Computed values

At the DFT (LDA) level, Mn<sub>2</sub>AlPd<sub>9</sub> (space group P-3m1) shows a net magnetic moment of 0.68 μB/atom.
At the DFT-PBEsol level, Cu<sub>3</sub>AsS<sub>2</sub>Se<sub>2</sub> (space group C2) shows a density of states within about 0.2 eV of the Fermi level of 0.275 states/eV per atom.
At the GAM level, LiRh<sub>2</sub>Mg (space group Fm-3m) shows a formation energy of -0.08 eV/atom.
According to HISS, B20 PtAl has a volume of 14.3 Å³/atom.
According to DFT-r2SCAN, YNiRh (space group P-6m2) has a bulk modulus of 123 GPa.
According to DFT (LDA), Y<sub>2</sub>Ni<sub>4</sub>Ge<sub>2</sub>SbAs (space group Amm2) has a theoretical band gap of 0.00 eV.
According to DFT-r2SCAN, Pb2Hg2SSeTe2 (space group Cmm2, No. 35) has a density of 6.723 g/cm³, a mean distance to the nearest neighbour of 2.746 Å, a lattice constant a of 8.957 Å, a lattice constant b of 9.861 Å, a lattice constant c of 6.610 Å and a mean distance from the Pb site to its 4 nearest neighbours of 3.014 Å.
At the optB88-vdW level, Sr<sub>4</sub>MgTe<sub>5</sub> (space group R-3m) (at the lattice parameters of Ca<sub>4</sub>MgTe<sub>5</sub>) shows a theoretical band gap of 1.34 eV.
According to PET-MAD-S 1.6 (machine-learned potential), AgZr4InC2 (space group P-6m2) has a bulk modulus of 109 GPa.
According to PET-OMAD-S (machine-learned potential), Cs<sub>4</sub>TlI<sub>4</sub>Cl (space group I4) (+1.6% strain along [100], no Poisson relaxation) (remark: without LO-TO splitting) has a highest zone-center phonon frequency of 113 cm-1.
According to r2SCAN+rVV10, body-centered cubic V (uniaxial [111] strain of +1.5%) has a resistivity times mean free path, ρλ (along c) of 3.399 10⁻¹⁶ Ω m², an energy relative to the unstrained cell of 0.695 meV/atom and a uniaxial stress, positive in tension of 1.089 GPa.
At the rVV10 level, AsOF (space group P2<sub>1</sub>) shows a lowest optical phonon at the zone centre (negative if imaginary) of 59.72 cm⁻¹.
According to HISS, Rb2AuCuSe2 (space group C2/m) (+2% uniaxial strain along [001], other dimensions held) has a theoretical band gap of 2.70 eV.
At the DFT-PBEsol level, LiCu<sub>2</sub>BiS<sub>4</sub> (space group I-42m) (-1.5% (001) biaxial strain) shows a lowest optical phonon at the zone centre (negative if imaginary) of 66.77 cm⁻¹.
At the PBEsol on HSE06 bands with spin–orbit coupling level, YScInN3 (space group P3m1) (-1% biaxial strain in the (0001) plane) shows an electron mobility at 300 K (mean over directions) of 199.5 cm²/(V s), an electron mobility at 300 K (in the strained plane, on average) of 209.2 cm²/(V s) and an electron mobility at 300 K (normal to the strained plane) of 180.0 cm²/(V s).
According to DFT-HSE06, Li<sub>2</sub>CdPbBr<sub>6</sub> (space group R3) has a theoretical band gap of 3.97 eV.
According to DFT-PBEsol, Cs2OsO2Cl4 (space group C2/m) (remark: doubtful) has a hole mass (harmonic mean over directions) of 4.115 m_e.
According to GW (G₀W₀@HSE06), MgIn<sub>2</sub>SnAs<sub>4</sub> (space group I-42m) (+1.5% (001) biaxial strain) has a theoretical band gap of 0.88 eV.
At the DFT-PBEsol level, LaBiRuAlO6 (space group R3) (at 3 GPa) shows a lowest optical phonon at the zone centre (negative if imaginary) of 113.6 cm⁻¹.
At the DSH level, AgAl<sub>3</sub>P<sub>2</sub>Te<sub>2</sub> (space group P-4m2) shows a theoretical band gap of 1.50 eV.
According to DFT-PBEsol, RbTlPdF<sub>3</sub>Br (space group Pm) (+1% (001) biaxial strain) has an energy relative to the unstrained cell of 0.579 meV/atom and a mean in-plane stress, positive in tension of 0.410 GPa.
At the Stillinger-Weber (force field) level, Zn<sub>3</sub>HgSe<sub>2</sub>STe (space group Pm) shows a shear modulus (Hill average) of 29.58 GPa, a Young's modulus (Hill average) of 78.10 GPa, a highest zone-centre vibration of the computed cell of 408.0 cm⁻¹, an energy of mixing from Hg4Se2STe and Zn4Se2STe in the Pm structure of 15.82 meV/atom, a Poisson's ratio (Hill average) of 0.320 and a longitudinal speed of sound in a polycrystal of 4.315 km/s.
At the DFT-r2SCAN level, Ba<sub>2</sub>TeS (space group P4/mmm) shows a density of 4.630 g/cm³, a mean distance to the nearest neighbour of 3.389 Å, a mean distance from Te to its 6 nearest neighbours of 3.390 Å and a mean distance from S to its 6 nearest neighbours of 3.390 Å.
At the DFT-PBEsol level, FrCsAgInCl<sub>6</sub> (space group F-43m) shows a transverse speed of sound in a polycrystal of 1.603 km/s and an elastic Debye temperature of 175.9 K.